SnCl4 adsorbed on methylated amorphous SiO2 (a model of SiOCH), with 2.8 Si-CH3 and 1.4 OH per nm² (1.45 nm² cell, gas at 10 Pa) was studied in transition-state theory on r²SCAN+rVV10 (remark: not checked against measurements; one patch of a glass that a learned potential made; the slab may have a lower form), where its log₁₀ of the equilibrium fractional surface coverage of the undissociated molecule at 250 °C, reactions excluded equals -8.1.